First-principles data

Within r²SCAN, B migration by the interstitial mechanism in NiAl in Pm-3m (remark: not checked against measurements; one hop wasn't confirmed by a DFT saddle, so a barrier may be higher; a lower path may have been missed) is found to have a migration barrier for 3D diffusion without ZPE correction of 0.25 eV and a 3D migration energy barrier Em with zero-point correction of 0.22 eV. Within ωB97M-V//r2SCAN+rVV10, the reaction Cl* + H* → HCl(g) (recombinative desorption; both atoms leave one Si atom) with both atoms from the first of two neighbouring top atoms that aren't dimerised (SiH-Cl and SiH-H) on otherwise H-covered Si(001)-2×1 at ε∥ = −3.0% (surface supercell of 2.22 nm²) (remark: not checked against measurements) is found to have an energy of reaction to the separated products of 2.45 eV, a reaction energy to the adsorbed products, before desorption of 2.24 eV and a desorption energy E_des (gaseous product) of 0.21 eV. β-LiPb in Pm-3m was studied in r²SCAN (remark: not checked against measurements; the lattice has imaginary phonons at 295 K in one or more functionals), where its ballistic conductance per unit area across the (001) plane equals 0.787 ×10¹⁵ S/m², its ballistic conductance per unit area across the (110) plane equals 0.906 ×10¹⁵ S/m², its ballistic conductance per unit area across the (111) plane equals 0.992 ×10¹⁵ S/m² and its ⟨G/A⟩ in the ballistic limit, averaged over all plane normals equals 0.898 ×10¹⁵ S/m². An In atom (bonded to 5 O; 3.83 Å from the defect) at interstitial H (charge -1; as H on metal; nearest metals In at 1.8 Å, In at 2.2 Å, Ga at 2.6 Å, In at 2.8 Å and In at 3.4 Å) in amorphous indium gallium zinc oxide with an atomic ratio of In:Ga:Zn = 3:1:1 was studied in LAK on r2SCAN geometries (remark: such values missed their lab check, which had only other elements; a learned potential made the glass; usually not the lowest form at this charge; includes a lasting rearrangement of the glass), where its ¹¹⁵In nuclear quadrupole coupling constant (C_Q) equals 192 MHz. An O atom (neighbours Ga at 1.81 Å (which has 4 O), Ga at 1.82 Å (4 O), Zn at 2.30 Å (5 O); 2.85 Å from the defect) at interstitial H (charge -1; as H on metal; nearest metals Zn at 1.7 Å, Zn at 2.1 Å, Ga at 2.5 Å, In at 3.2 Å and Zn at 3.4 Å) in amorphous In-Ga-Zn oxide (In:Ga:Zn = 1:3:2) was studied in LAK on r2SCAN geometries (remark: such values missed their lab check; a learned potential made the glass; usually not the lowest form at this charge), where its ¹⁷O C_Q equals 4.11 MHz and its quadrupole asymmetry parameter η equals 0.87. Within r2SCAN on r2SCAN+rVV10 geometries, a surface Hf atom (bonded to 6 O and H; 1.6 Å below the adsorbate-free surface's top heavy atom) beside reacted SiH3Cl (split into SiH3 (on Hf and O) and Cl (on Hf)) on hydroxylated monoclinic HfO2(-111), with 2.3 terminal OH and 2.3 bridging OH per nm² (coverage 0.76 per nm²) (remark: other products may be lower) is found to have a Bader atomic charge q(Hf) in the electronic ground state of 2.62 e and a Q_Bader of Hf (final state, incl. core-hole charge) of 2.73 e. Within rev-vdW-DF2, CCN adsorbed on Si-terminated IrSi(011) (axes b < a < c) is found to have a Bader charge on the adsorbate (net) of -1.50 e, a work function shift on adsorption at 1 adsorbate per 1.57 nm² of 0.09 eV and a highest-frequency harmonic mode of the adsorbate of 1841 cm^-1. a neutral Br atom interacting with a neutral Pd atom in vacuum (most stable electronic state found, plus sign indicates excess positive charge on the Pd side) was studied in scalar-relativistic r2SCAN, where its dipole at 0.3 Å internuclear separation equals -2.27 D, its dipole at 0.35 Å internuclear separation equals 4.33 D, its dipole at 0.4 Å internuclear separation equals -1.22 D, its dipole at 0.45 Å internuclear separation equals 2.67 D, its dipole at 0.5 Å internuclear separation equals -2.14 D and its dipole at 0.6 Å internuclear separation equals -0.77 D.